rev-vdW-DF2 predicts that a sheet of Ti2Te2P in R-3m (2 monolayers) has a density of states within about 0.2 eV of the Fermi level of 0.466 states/eV per atom.

GGA-PBE gives a neutral In vacancy (V_{In}) in LiInSe2 in Pna21 (pure-element reservoirs, 32-atom supercell) a formation energy of 4.0 eV.

r²SCAN+SOC predicts that Si3CGe2 in Cm has a density of states within about 0.4 eV of the Fermi level of 0.068 states/eV per atom.

SevenNet-0 (machine-learned potential) gives Ag2NiSn in P4/nmm (remark: doubtful: it relaxed to a cell whose proportions differ from the given one's by over 8%) a shear modulus (Hill average) of 12.63 GPa, a Young's modulus (Hill average) of 36.25 GPa, an elastic constant C11 of 120.2 GPa, an elastic constant C12 of 89.26 GPa, an elastic constant C13 of 83.03 GPa and an elastic constant C33 of 98.50 GPa.

GGA-PBEsol predicts that Sr2CrO4Cl in Pbcm has a lattice constant a of 6.469 Å, a lattice constant b of 7.434 Å and a lattice constant c of 11.34 Å.

HSE06@PBE gives GeSi2N4 in P21/m a calculated band gap of 5.2 eV.

HSE06 hybrid DFT gives delafossite CuInO2 (11-20) in R-3m (thickness t = 10.1 Å) an ionization energy of 5.5 eV.

DFT-LDA gives a sheet of Si6As5P (remark: doubtful) an electron affinity of 3.8 eV.

HSE06@PBE predicts that the (001) surface of rock-salt CaO in Fm-3m (14.3 Å film) has an electron affinity of 1.0 eV. Experimentally, CaO (Fm-3m) has an electron affinity of 0.8 eV (approximate).

DFT-LDA gives a sheet of TiGaCl6 in R3 (2 monolayers) an electron affinity of 5.4 eV.

GGA-PBE predicts that TaPO5 in P4/nmm (remark: doubtful) has a hole mass (harmonic mean over directions) of 2.005 m_e.

GGA-PBE predicts that FePt2Hg (110) in P4/mmm (thickness t = 8.1 Å) (remark: doubtful) has a spin polarisation near the Fermi level of -59.61 %.

optB86b-vdW predicts that HfZr2N3 (10-10) in P-3m1 (thickness t = 11.1 Å) has a work function of 4.0 eV.

DFT-LDA gives CdHgSSe (11-20) in R3m (thickness t = 6.4 Å) a calculated smallest direct gap of 1.299 eV.

GGA-PBE gives WTiO4 (100) in Imm2 (thickness t = 6.0 Å) an electron affinity of 4.0 eV.

HSE06 hybrid DFT gives a sheet of Hf2Sn2Se4Te3S (remark: doubtful: this k-mesh is coarse for a metal) a work function of 5.4 eV.